Simulation summary

PBEsol gives LiMgSc8Ag2Zn4 in P2/m a formation energy of -0.24 eV/atom.